cubic Cu6 O8 Zn1 in Fm-3m, -0.5% uniaxial strain along [111] | DFT (PBEsol) | mean density of states in a window of roughly ±0.4 eV centred on EF: 0.473 states/eV per atom | energy difference ΔE with respect to the unstrained lattice: 0.090 meV/atom | axial stress under uniaxial loading (tensile positive): -0.439 GPa
Pt2PdFe9 in P4/mmm, -1.5% uniaxial strain along [001] | TM | mean density of states in a window of roughly ±0.4 eV centred on EF: 1.010 states/eV per atom | spin polarization near EF: -55.25 % | maximum local spin moment: 2.708 Bohr magnetons
In8Ge3 in C2/m, +3.6% biaxial strain in the (001) plane | vdW-DF-C09 (remark: doubtful) | mean density of states in a window of roughly ±0.4 eV centred on EF: 0.447 states/eV per atom
monoclinic Al1 Au3 Bi1 Sb1 in P2_1/m | TM | mean density of states in a window of roughly ±0.4 eV centred on EF: 0.373 states/eV per atom
monoclinic Mn1 Ni1 Pd6 S8 in P2/m, +0.5% uniaxial strain along [100] | BEEF-vdW | mean density of states in a window of roughly ±0.4 eV centred on EF: 0.294 states/eV per atom | spin polarization near EF: -20.54 % | maximum local spin moment: 3.723 Bohr magnetons
monoclinic ordered Mo0.25W0.75Te2 in Pm | HSE12s | mean density of states in a window of roughly ±0.4 eV centred on EF: 0.163 states/eV per atom
orthorhombic As1 Ta1 in Cmcm | DFT (PBEsol) | mean density of states in a window of roughly ±0.4 eV centred on EF: 0.460 states/eV per atom | shear modulus (VRH average): 98.31 GPa | E_VRH: 251.0 GPa | Poisson's ratio (Voigt–Reuss–Hill average): 0.277 | isotropic aggregate VP: 4.996 km/s | vt (polycrystal): 2.776 km/s
trigonal Ba1 Lu1 O8 P2 in P-3m1, +2% biaxial strain in the (0001) plane, other dimensions held | hybrid DFT (HSE06) | mean density of states in a window of roughly ±0.4 eV centred on EF: 0.701 states/eV per atom | energy difference ΔE with respect to the unstrained lattice: 6.866 meV/atom | avg. in-plane stress (+ = tension): 3.261 GPa
orthorhombic Ir1 Pt2 Ru3 Sn3 Ti3 in Imm2, +1.5% uniaxial strain along [100] | hybrid DFT (HSE06) (remark: doubtful: the average over energy may be far from the value at the Fermi level itself, and can even change the other way) | mean density of states in a window of roughly ±0.4 eV centred on EF: 0.226 states/eV per atom
hexagonal Cu1 Pd1 Sr4 Zn2 in P-6 | hybrid DFT (HSE06) (remark: doubtful) | mean density of states in a window of roughly ±0.4 eV centred on EF: 0.602 states/eV per atom
hexagonal Fe3 Se4 in P6_3/m | DFT (r2SCAN) | mean density of states in a window of roughly ±0.4 eV centred on EF: 0.766 states/eV per atom | spin polarization near EF: -29.57 % | maximum local spin moment: 2.358 Bohr magnetons; vs observed: Fe3 Se4 (monoclinic, pseudo NiAs type, C2/m): ordered moment = 2.89 μB (powder, for Fe, 4.2 K, Fe(1) site, 2(c), neutron diffraction)
orthorhombic Co3 Fe1 Mn1 Ni3 in Cccm | hybrid DFT (HSE06) | mean density of states in a window of roughly ±0.4 eV centred on EF: 0.254 states/eV per atom | spin polarization near EF: -17.90 % | maximum local spin moment: 3.837 Bohr magnetons
tetragonal Pd1 Sb2 U1 in P4/nmm, +3% biaxial strain in the (001) plane | DFT (r2SCAN) | mean density of states in a window of roughly ±0.4 eV centred on EF: 0.664 states/eV per atom | maximum local spin moment: 2.349 Bohr magnetons
hexagonal ordered VSe1.5Te0.5 in P-6m2 | PBEsol+SOC | mean density of states in a window of roughly ±0.4 eV centred on EF: 0.564 states/eV per atom | maximum local spin moment: 0.906 Bohr magnetons | largest magnitude of the atomic orbital moment μL: 0.019 Bohr magnetons
BiInSb2Te6 in C2, C2 order with 58% unlike pairs | DFT (r2SCAN) | mean density of states in a window of roughly ±0.4 eV centred on EF: 0.422 states/eV per atom
rhombohedral As4 Ga7 N3 in R3m, at 16 GPa | DFT (PBEsol) | mean density of states in a window of roughly ±0.4 eV centred on EF: 0.115 states/eV per atom
tetragonal Ni9 P2 Zn1 in P4/mmm | hybrid DFT (HSE06) | mean density of states in a window of roughly ±0.4 eV centred on EF: 0.480 states/eV per atom
orthorhombic Ag3 Al1 S4 in Amm2 | DFT (PBEsol) | mean density of states in a window of roughly ±0.4 eV centred on EF: 0.523 states/eV per atom | energy per atom referenced to the I-42m atomic arrangement: 8.899 meV/atom
rhombohedral Co8 Ta3 W1 in R3m, spins ferromagnetic | optB86b-vdW | mean density of states in a window of roughly ±0.4 eV centred on EF: 1.481 states/eV per atom | spin polarization near EF: -2.67 % | maximum local spin moment: 0.121 Bohr magnetons
Hf3Co6B3Si2Ge in Fmm2, -2.25% biaxial strain in the (001) plane | MVS | mean density of states in a window of roughly ±0.4 eV centred on EF: 0.520 states/eV per atom
orthorhombic Au3 Co1 In3 Sn1 in Pmm2, spins alternating (100) planes | DFT (PBEsol) | mean density of states in a window of roughly ±0.4 eV centred on EF: 0.573 states/eV per atom | maximum local spin moment: 0.000 Bohr magnetons | E − E(FM start): 2.18 meV per Co atom
FeNi3 in I4/mmm | DFT (PBEsol) (remark: not the ground state; doubtful) | mean density of states in a window of roughly ±0.4 eV centred on EF: 1.397 states/eV per atom | maximum local spin moment: 2.724 Bohr magnetons | magnetocrystalline anisotropy energy (positive for an easy axis): 0.026 meV/atom | magneto-crystalline anisotropy energy (MAE) per volume (positive values favour an easy axis): 0.390 MJ/m³ | orbital contribution to the magnetic moment of the most magnetic element: 0.066 Bohr magnetons; vs observed: FeNi3 (Pm-3m): ordered moment = 3 μB (for Fe, ordered alloy, approximate value, neutron scattering); FeNi3 (Pm-3m): magnetic anisotropy constant = -0.0025 MJ/m³ (slowly cooled, ordered)
WNi3 in Pmmn | DFT (r2SCAN) | mean density of states in a window of roughly ±0.4 eV centred on EF: 0.645 states/eV per atom | shear modulus (VRH average): 106.0 GPa | E_VRH: 281.5 GPa | Poisson's ratio (Voigt–Reuss–Hill average): 0.328 | isotropic aggregate VP: 5.661 km/s | vt (polycrystal): 2.865 km/s
C20H20F6O4PS12 in P-1, at 6 GPa | BEEF-vdW | mean density of states in a window of roughly ±0.4 eV centred on EF: 0.059 states/eV per atom